Simulation summary

Compound	Symmetry	Method	Ionisation energy by G0W0 [eV]	Electron affinity by G0W0 at the most stable face [eV]	lab value
zinc-blende cadmium selenide(110)	-	band alignment in G0W0 (on r2SCAN's bands)	6.79	5.06	CdSe (phase not stated): ionisation energy = 6.62 eV (single crystal, (110) face, 1x1 surface); CdSe (wurtzite, P63mc): electron affinity = 4.95 eV (300 K)
Ge2P2S6(0001)	R-3, #148	band alignment in G0W0 (on r2SCAN's bands)	6.52	4.27	-